Compound; Space group; System; Theory; Result
ordered CdSe₀.₂₅S₀.₇₅; Pmn2₁; free carriers (electrons); HSE06 + spin-orbit coupling; "Seebeck coefficient at 900 K (doping 1e+18 per cm³) -405 μV/K; Seebeck coefficient at 900 K (doping 1e+19 per cm³) -216 μV/K; Seebeck coefficient at 900 K (doping 1e+20 per cm³) -76 μV/K"
SnCuTi; P6₃mc; -; DFT (r2SCAN); "mean linear thermal expansion (100 K) 4.4 ppm/K; mean linear thermal expansion (200 K) 7.3 ppm/K; mean linear thermal expansion (300 K) 8.1 ppm/K; mean linear thermal expansion (400 K) 8.4 ppm/K; mean linear thermal expansion (500 K) 8.6 ppm/K; mean linear thermal expansion (700 K) 8.9 ppm/K"